DFT results

When R3m InGaZnO$_4$ with Zr substituted for 6.25% of the In atoms (7.7×10²⁰ cm⁻³) (ordered uncharged dopants in a crystal with separate gallium and zinc layers, r2SCAN-optimized lattice of the undoped material, spin-orbit effects ignored) is calculated with DFT-r2SCAN (remark: not checked against measurements), the mean energy of the lowest Zr d level in the conduction band (above the valence band edge) is 4.30 eV, the bottom of the lowest Zr d level in the conduction band (above the valence band edge) is 4.12 eV, the top of the lowest Zr d level in the conduction band (above the valence band edge) is 4.39 eV, the filling of the lowest Zr d level in the conduction band is 0.0 % and the share on Zr of the lowest Zr d level in the conduction band is 58 %.